Q: What does PBEsol give for La3In2 (Immm)?
A: The bulk modulus is 47 GPa.

Task: estimate the PBEsol result for NaPtPS4 (I4/mcm).
Answer: bulk modulus 24 GPa